Simulation summary

| Formula | Symmetry | Case | Theory | Total magnetic moment difference (cell with one vacancy minus perfect cell) [Bohr magnetons] |
|---|---|---|---|---|
| Ba4O24Sr4TaW3Zn4 | P-43m | neutral vacant O site (VO) | r2SCAN meta-GGA | 0.00 |
| BeZnGe2As4 | I-4 | neutral Zn vacancy | r2SCAN meta-GGA | 0.00 |
| Mg11V10O21 | P-3m1 | neutral Mg vacancy | r2SCAN meta-GGA | 0.00 |
| C3NTi4 | R-3m | neutral vacant N site (VN) | r2SCAN meta-GGA | 0.00 |